InGaZnO₄ in the amorphous phase, Ga atom (neighbours O at 1.81, 1.83, 1.84 and 1.89 Å; nearest metal Zn at 3.09 Å; 2.44 Å from the defect) at interstitial H (charge +1; as a hydroxyl; nearest metals Zn at 2.2 Å, Ga at 2.4 Å, In at 2.7 Å, Ga at 2.8 Å and In at 2.9 Å) by LAK on r2SCAN geometries (remark: such values missed their lab check; a learned potential made the glass) -> quadrupole coupling C_Q of ⁷¹Ga 18.6 MHz, field-gradient asymmetry η 0.58